First-principles data

Crystal, Space group, System, Functional, Result, experiment
TaMnO₄, #2, -, r²SCAN+U, mass density 7.51 g/cm^3, -
VAl₂O₄, #74, -, HSE, volume 9.5 Å³ per atom, -
NiV₃Sb₄, #63, -, r²SCAN, computed VBM–CBM gap 0.00 eV, -
IO₂, #14, -, r²SCAN+rVV10, mass density 5.22 g/cm^3; E_compound − E_competing phases 52 meV per atom; E_coh 2.60 eV per atom, density 4.97 g/cm³
Cd₃TeO₆, #146, -, r²SCAN, mass density 7.21 g/cm^3; E_compound − E_competing phases 12 meV per atom; E_coh 3.55 eV per atom, -
lithium niobite (NbLiO₂), -, -, GGA-PBE, magnetic moment per atom 0.00 μ_B/atom, -
SnYbLi, #187, non-spin-polarized, r²SCAN, mass density 6.88 g/cm^3; E_coh 2.89 eV per atom; electronic DOS g(E_F) 0.743 per eV per atom, -
cubic perovskite RuBaO₃, -, -, r²SCAN, E_f -2.02 eV per atom, -
Ca₂Tl₂O₅, #63, -, r²SCAN, mass density 7.50 g/cm^3; E_compound − E_competing phases 18 meV per atom; E_coh 4.37 eV per atom, -
Co₃Ba₄O₉, #44, -, r²SCAN+U, largest atomic magnetic moment 2.55 μ_B; volume magnetization μ_0M 0.00 T; energetic preference for ferromagnetism over the lowest-lying alternative ordering -18 meV per magnetic atom, -
Rh₁₂Fe₃Ce, #123, -, r²SCAN, E_f -0.21 eV per atom, -
AgSO₄, #15, -, r²SCAN, volume 14.1 Å³ per atom, -
GeWO₄, #88, -, r²SCAN, magnetic moment per atom 0.00 μ_B/atom, -
Ru₂CeGe₂, #139, -, r²SCAN, E_f -0.72 eV per atom, -
MoCaRa₂O₆, #225, -, HSE, E_f -2.65 eV per atom, -
VTi₃B₅O, #63, non-spin-polarized, r²SCAN, incompressibility 261 GPa, -
Cu₂KClF₅, #9, -, r²SCAN, maximum altermagnetic spin splitting 0.26 eV; average AM spin splitting 0.089 eV; energy gain of the most stable altermagnetic configuration over the lowest non-altermagnetic one 0.6 meV per magnetic atom, -
Lu2Ru2O7, Fd-3m, -, HSE, computed minimum direct energy gap 1.77 eV, -
PdLi₄Se₂S, #12, -, optB86b-vdW, magnetic moment per atom 0.00 μ_B/atom, -
Cr4C2SCl2, P63/mmc, -, r²SCAN+rVV10, E_f -0.70 eV per atom, -
YH₂BO₄, #43, -, HSE, computed minimum direct energy gap 6.81 eV, -
K₇As₃, #194, -, HSE, computed VBM–CBM gap 0.34 eV, -
Cu₂CsI₂Br, #63, -, HSE, computed minimum direct energy gap 3.18 eV, -
TlY₂As, #194, -, BEEF-vdW, mass density 6.73 g/cm^3; electronic DOS g(E_F) 0.65 per eV per atom, -